## Be2N2Sr (I4/mcm)
r²SCAN+rVV10 results
density-of-states mass of the electrons: 0.49 mₑ
electron mass in the lightest direction: 0.24 mₑ
electron mass in the heaviest direction: 0.70 mₑ
electrons' distance to the next band at their edge: 1.34 eV
density-of-states mass of the holes: 6.61 mₑ
hole mass in the lightest direction: 1.67 mₑ

## BaPt2Zn2 (I4/mmm)
r²SCAN results
phonon-limited resistivity at 300 K along the best direction in r2SCAN: 16.02 μΩ cm
ratio of the highest to the lowest resistivity by direction in r2SCAN: 1.23
phonon-limited resistivity at 77 K by Ziman's formula in r2SCAN: 3.47 μΩ cm
rise of the phonon-limited resistivity with temperature at 300 K in r2SCAN: 0.346 % per K
Drude lifetime of the electrons at 300 K in r2SCAN: 15.5 fs
plasma energy in r2SCAN: 4.29 eV